{"formula": "tetragonal AuIrTi4", "sg": "P4/mmm, tetragonal", "xc": "r²SCAN", "resistivity from phonons at 300 K (in the basal plane) [μΩ cm]": 39.01, "resistivity from phonons at 300 K (along c) [μΩ cm]": 92.69, "electron-phonon coupling constant λ": 0.526, "electrons' mean free path at 300 K [nm]": 4.706}
{"formula": "AgCuAl2O4", "sg": "P-6m2", "case": "+1% biaxial strain in the (0001) plane", "xc": "r²SCAN+rVV10", "computed smallest direct gap [eV]": 2.307}
{"formula": "AgCuF6", "sg": "P312", "case": "+2.4% shear strain between [11-20] and [1-100]", "xc": "r²SCAN+D4", "computed band gap [eV]": 0.75}
{"formula": "orthorhombic Al2Ir2Nb3NiZn", "sg": "Amm2, orthorhombic", "xc": "PBEsol", "bulk modulus [GPa]": 210}
{"formula": "NaCl-type gallium nitride", "measured": "GaN (2H, P63mc): band gap 3.39 eV (direct)", "xc": "HISS", "computed band gap [eV]": 2.70}
{"formula": "tetragonal AsNbZr", "sg": "I4/mmm, tetragonal", "case": "+1.6% equibiaxial strain in (001), other strain components zero", "xc": "r²SCAN", "density of states within about 0.2 eV of the Fermi level [states/eV per atom]": 0.510, "energy relative to the unstrained cell [meV/atom]": 10.35, "mean in-plane stress, positive in tension [GPa]": 5.391}
{"formula": "YSc3Pd4", "sg": "P4/mmm", "xc": "r²SCAN", "lattice constant a [Å]": 4.710, "lattice constant c [Å]": 6.771, "density [g/cm³]": 7.180, "mean distance to the nearest neighbour [Å]": 2.873}
{"formula": "HfRuGa5", "sg": "P4/mmm", "xc": "PBEsol", "energy of formation [eV/atom]": -0.40}
{"formula": "Ge7Si5C2", "sg": "R3m", "xc": "GFN1-xTB (tight binding)", "volume [Å³/atom]": 20.1}
{"formula": "trigonal B6PSb5", "sg": "P31m, trigonal", "xc": "r²SCAN", "lattice constant a [Å]": 6.251, "lattice constant c [Å]": 5.963, "density [g/cm³]": 5.800, "mean distance to the nearest neighbour [Å]": 2.133, "shortest distance from P to its first shell of neighbours [Å]": 1.987, "longest distance from P to its first shell of neighbours [Å]": 2.001}
{"formula": "tetragonal ruthenium aluminide", "sg": "P4mm, tetragonal", "xc": "AM05", "density of states within about 0.2 eV of the Fermi level [states/eV per atom]": 0.726}
{"formula": "tetragonal Cd3Hg2Se5", "sg": "I-4m2, tetragonal", "case": "+1% [100] uniaxial strain", "xc": "r²SCAN", "lowest optical phonon at the zone centre (negative if imaginary) [cm⁻¹]": 17.77}